DFT results

- Fe6Ge3LuSi3 in P-6m2, #187, ferromagnetic (0001) planes stacked antiferromagnetically: DFT-r2SCAN (remark: doubtful: it includes the strain energy of another functional's geometry) energy difference E − E(FM start) -28.31 meV per Fe atom